Computed values

DFT-r2SCAN predicts that Br substituting for S in Sr2SnO2S2 (C2/m) (1 in 8) has a substitution energy of 0.9 eV.
DFT (LDA) gives a substitutional phosphorus impurity at the selenium site (6-fold site) in As8Se3 (R-3m) (1 of 12 replaced) a density of states N(E) averaged over approximately EF ± 0.4 eV of 0.128 states/eV per atom.
WC predicts that the (11-20) surface plane of potassium hexafluoroarsenate (KAsF6) (R-3m) (slab thickness = 11.2 Å) has a conduction band minimum below the vacuum level of 5.0 eV.
DFT-PBEsol predicts that the neutral copper self-interstitial in Ba8RhAu2Cu intermetallic (P2/m) (24-atom host supercell) has a density of states N(E) averaged over approximately EF ± 0.4 eV of 0.749 states/eV per atom.
MACE-MPA-0 (machine-learned potential) gives MnAu5Ni6 intermetallic (Pmm2) an ω_max(Γ) of the simulation cell of 250.1 cm^-1.
rev-vdW-DF2 gives La4YIn5 intermetallic (P4/mmm) a density of states N(E) averaged over approximately EF ± 0.2 eV of 0.555 states/eV per atom.
r2SCAN+rVV10 predicts that a substitutional calcium impurity at the lanthanum site in La2NiAl4Ge2 (lanthanum nickel aluminum germanide) (I4/mmm) (1 of 8 replaced) has a density of states N(E) averaged over approximately EF ± 0.4 eV of 0.411 states/eV per atom.
DFT (LDA) predicts that a (100) film of RhPt5 (about 10 Å thick, with Ir for the outermost Pt) has a vacuum work function of 6.0 eV.
DFT-HSE06 predicts that the (001) surface plane of ZnSb2 (zinc antimonide) (P21/c) (slab thickness = 4.3 Å) has a theoretical min. direct gap of 0.817 eV.
TM gives the (110) surface of TaNbWMo (P4mm) (11.3 Å film) a density of states N(E) averaged over approximately EF ± 0.2 eV of 0.823 states/eV per atom.
DFT-HSE06 gives the (110) surface of Li4UO5 (I4/m) (9.5 Å film) a theoretical band gap of 4.2 eV.
DFT-PBEsol predicts that TiAu9 (C2/m) (remark: without LO-TO splitting) has a top zone-centre optical mode of 206 cm^-1.